Formula, Case, Theory, Remark, Energy change on adsorption of the intact molecule (negative if bound) [eV]
bare TiN(100), "bis(cyclopentadienyl)cobalt adsorbed, 1.16 nm² cell", optB88-vdW//r2SCAN+rVV10, not checked against measurements, -0.93
OH-terminated amorphous HfO2 (6.7 OH nm⁻²), "tetrakis(dimethylamido)hafnium adsorbed on a full inhibitor layer of phenylphosphonic acid (bound by PhPO3H2 + OH* → PC6H5O3* + H* + H2O; 3.3 per nm²), less one molecule per cell,, 1.19 nm² surface unit cell", HSE06-D3(BJ)//r2SCAN+rVV10, not checked against measurements; one patch of a glass that a learned potential made, -1.12
clean (110) facet of W, "WCl5 adsorbed on a full inhibitor layer of butanethiol (bound by BuSH → C4H9S* + ½ H2; 6.1 per nm²), 1.48 nm² surface unit cell", r2SCAN+rVV10, "not checked against measurements; the adsorbed precursor is ionized, so this holds only at about one per cell", -1.18
OH-terminated amorphous SiO2 (4.1 OH nm⁻²), "(cyclopentadienyl)tris(dimethylamido)hafnium adsorbed on a full inhibitor layer of (dimethylamino)dimethyl(octyl)silane (bound by SiMe2(nOct)(NMe2) + H* → SiC10H23* + C2H7N; 2.8 per nm²), 1.45 nm² surface unit cell", r2SCAN+rVV10, not checked against measurements; one patch of a glass that a learned potential made; the slab has a lower form, -1.07